Calculated properties

Within r2SCAN+rVV10, rutile SnO2 with 2.3 substitutions per nm² (2 F for one O) on its originally clean (110) facet (1.29 nm^2 surface supercell) (remark: sensitive to the slab's thickness) is found to have a Q_Bader (mean) of added F bound to 2 Sn of -0.74 e and a mean F-Sn bond length for added fluorine bonded to 2 Sn of 2.089 Å.

A Cl atom (bonded to 2 Hf of the surface; Cl-surface Hf 2.51 to 2.79 Å) of reacted Si2Cl6 (split into Cl4Si2 (on O) and 2 × Cl (on Hf)) on bare m-HfO2(001) surface (at a coverage of 0.95/nm²) was studied in r2SCAN+rVV10 (remark: the surface is metastable, as it has a lower form; other products may be lower), where its vertical distance above the highest heavy atom of the adsorbate-free surface equals 0.2 Å.

atomic N on the H-terminated Ge(111) surface, with every outermost Ge atom capped by one H (surface coverage 0.80 /nm²) was studied in r2SCAN+rVV10 (remark: at best metastable, as a reacted form is lower in r2SCAN+rVV10; a bond of the surface opens), where its E_def,surf equals 1.41 eV, its interaction energy (E_int) of the distorted fragments, adsorbate and surface equals -3.97 eV, its adsorption energy contribution from nonlocal vdW correlation equals -0.09 eV, its adsorption-induced change in zero-point energy equals 0.09 eV and its ω_max of the adsorbate (harmonic) equals 826 cm-1.

Within PBEsol on HSE06 geometries, an Au substitutional next to a vanadium interstitial defect in diamond cubic silicon (charge 0, spin 1, about C3v symmetry, nucleus: Si with 3 Si at 2.32 to 2.33 Å and 1 Au at 2.34 Å, 4.92 Å from the atom with the most spin) (remark: the isotropic part lacks core polarization) is found to have an isotropic hyperfine interaction with the ²⁹Si nucleus of 5.21 MHz and a ²⁹Si dipolar hyperfine coupling T (A∥ = a_iso + 2T) of 2.49 MHz.

Within HSE06, an interface-adjacent H interstitial in the Al2O3/Al0.25Ga0.75N(0001) heterostructure (0.9 Å into the Al0.25Ga0.75N from interface 2, the N face, (000-1), of Al0.25Ga0.75N against Al2O3, bonded to 1 N at charge +1, bonded to 2 Al at charge -1, Fermi level at the VBM of Al0.25Ga0.75N, against H2 molecules) (remark: one site in one model; its depth differs with its charge; not checked against measurements) is found to have an E_f (q = -1) of 4.41 eV.

Within r2SCAN+rVV10, Mo(CO)6 on 4H-polytype SiC(0001) whose top Si atoms each carry one H (not dissociated, surface concentration 1.02E14 cm-2) is found to have a total Bader charge summed over the adsorbate atoms, net of nuclear charge of -0.02 e and an adsorption-induced change in vacuum level, ΔE_vac of -0.02 eV.

The band of the antisymmetric Zn-O stretch of O bonded to Al and two Zn (mixed with the skeletal bend at Al bonded to two Cl and two O; one mode per cell) at the reacting site before the step O-AlCl2* + H2O → O-AlCl(OH)* + HCl (earlier: AlCl3 monomer binds at O-H and loses Cl as HCl) on OH-terminated amorphous InGaZnO4 (6.9 OH nm⁻²) (supercell cross-section 1.2 nm²) was studied in rev-vdW-DF2 (remark: one small patch, and a learned potential made the glass), where its mean length of the bonds involved in the stretch equals 1.948 Å.

A Ga atom (bonded to 4 O; 3.43 Å from the defect) (the higher in coupling of 2 such) at interstitial H (charge -1; as a hydroxyl; nearest metals Ga at 2.3 Å, Zn at 2.6 Å, Zn at 2.7 Å, Ga at 2.7 Å and Ga at 3.4 Å) in amorphous Ga-Zn-O with Ga:Zn = 1:5 was studied in r²SCAN (remark: such values missed their lab check; a learned potential made the glass; metals trap two of the electrons, and in HSE06 such forms are almost never as stable as charge +1), where its ⁷¹Ga NMR quadrupolar coupling parameter C_Q equals 11.7 MHz and its quadrupole asymmetry parameter η equals 0.47.

Within PBEsol on rescaled r2SCAN geometries, one P atom captured by the Ti monovacancy in TiAl3 (titanium trialuminide) [I4/mmm] (remark: not checked against measurements) is found to have a log₁₀ cv for 50% P trapping at 100 °C (cv in vacancies per host atom) of -34.1, a log₁₀ cv for 50% P trapping at 400 °C (cv in vacancies per host atom) of -19.5 and a log₁₀ cv for 50% P trapping at 800 °C (cv in vacancies per host atom) of -12.7.

Within rev-vdW-DF2//r2SCAN+rVV10, the etch step (*N)2SiF2 + HF(g) + HF(g) → (*N)SiF3 + *NH + HF(g) (HF breaking the Si-N back bond, with a second HF as the proton's relay; once the site has reacted with 1 HF) on amorphous Si3N4 functionalized with NH2 (4.3/nm²) and NH (4.3/nm²) (site: Si, initial bonds: F 1.59 Å, F 1.61 Å, N 1.73 Å, N 1.75 Å, bond broken: 1.73 Å, cell area: 1.16 nm²) (remark: not checked against measurements; a proton is already shared or passed in the adsorbed state; one patch of a glass that a learned potential made; one site of one small amorphous model; the surface is metastable, as it has a lower form) is found to have a simultaneous adsorption energy of both reactant molecules (below zero when bound) of -1.61 eV.

Within HSE06, Ti-site Ir in tetragonal strontium titanate [I4/mcm] (charge +1, spin 1, about C1 symmetry, nucleus: O with 1 Ti at 1.94 Å, 1 Ir at 1.98 Å and 2 Sr at 2.72 to 2.74 Å, 1.98 Å from the atom with the most spin) (remark: some of the distortion may be the host's own) is found to have an isotropic hyperfine parameter a for ¹⁷O of -0.75 MHz, an anisotropic part b of the ¹⁷O hyperfine interaction (A∥ = a_iso + 2b) of -3.81 MHz, an eQV_zz/h at the ¹⁷O nucleus of -5.53 MHz, a η of 0.23, an integrated spin magnetization in the atom's Voronoi volume of 0.043 electrons and a PAW-sphere p spin population of the atom of 0.028 electrons.

Br bound to a monovacancy in Pd (palladium) [Fm-3m] was studied in RPBE on rescaled r2SCAN geometries (remark: not checked against measurements; run without spin, though r2SCAN would give the crystal moments; the small cell strains the interstitial, raising its energy), where its log₁₀ cv for 50% Br trapping at 100 °C (cv in vacancies per host atom) equals -50.6, its log₁₀ cv for 50% Br trapping at 400 °C (cv in vacancies per host atom) equals -28.8 and its log₁₀ cv for 50% Br trapping at 800 °C (cv in vacancies per host atom) equals -18.8.

monoclinic (P21/c) ZrO2 with S on 1.56% of the anion sites (stress-free, Zr32O63S cell) was studied in GGA-PBEsol (remark: not checked against measurements), where its tr(ε∞)/3 equals 5.46.

A Ga atom (bonded to 4 O; 3.01 Å from the defect) at interstitial H (charge -1; as a hydroxyl; nearest metals Ga at 2.4 Å, Ga at 2.5 Å, Ga at 2.9 Å, Ga at 3.0 Å and Ga at 3.2 Å) in amorphous Ga-Zn-O with Ga:Zn = 5:1 was studied in HSE06 on r2SCAN geometries (remark: such values missed their lab check; a learned potential made the glass; metals trap two of the electrons; includes a lasting rearrangement of the glass; the sign means little, as η is near 1), where its ⁷¹Ga NMR quadrupolar coupling parameter C_Q equals 3.6 MHz.

Within r²SCAN, an O atom (bonded to 4 In at 2.15 to 2.28 Å) in amorphous 4:1:1 indium-gallium-zinc oxide (quenched structure 6, no defects) (remark: such values missed their lab check; a learned potential made the glass) is found to have an oxygen-17 quadrupolar coupling C_Q of -4.37 MHz and a quadrupole asymmetry parameter η of 0.82.

W migration by the interstitial mechanism in zinc-blende SiGe [F-43m] (an ordered alloy, path: the lowest for long-range travel, charge 0) was studied in r²SCAN (remark: a change of spin could lower the barrier; a doubtful electronic state; not checked against measurements), where its barrier height for migration equals 2.27 eV, its ΔVm (> 0 if the migration barrier rises under compression) equals 16.0 Å^3, its lowest slope of migration energy vs. tensile biaxial strain in the (001) plane among hop orientations equals -124 meV/%, its highest slope of migration energy vs. tensile biaxial strain in the (001) plane among hop orientations equals -84 meV/%, its min. dE_m/dε over orientations (uniaxial stress ∥ [110], tensile ε > 0) equals -81 meV/% and its maximum strain derivative of the migration barrier over orientations, uniaxial stress along [110] (tensile strain positive) equals 0 meV/%.